DFT results

According to r²SCAN+rVV10, the (0001) surface of Cu5Pb2Sn4 in P-3m1 has a work function of 4.1 eV.
According to r²SCANh, Cd7TlP16 in P1 has a net moment of 0.0 μB per atom.
At the r²SCAN level, KSbS₂ in P1, triclinic shows a bulk modulus of 9 GPa.
At the r²SCAN level, ordered LaGa₀.₅Al₁.₅ in Fmmm, orthorhombic shows a net moment of 0.0 μB per atom.